Q: What does r2SCAN+rVV10 give for the reaction SiH4(g) + Cl* → SiH3* + HCl(g) (exchange with a surface group; the two bonds swap partners) at a surface Si atom that is rebonded to a step on Cl-terminated Si(001)-(2×1) with rebonded SB steps (4.73 nm² supercell) (remark: not checked against measurements)?
A: The activation barrier relative to the adsorbed state is 1.86 eV, the E_TS − E(separated reactants) is 1.61 eV, the reverse reaction barrier relative to the adsorbed product state is 1.07 eV and the ΔE‡_overall, largest rise from any state to a subsequent one, desorption step included is 1.86 eV.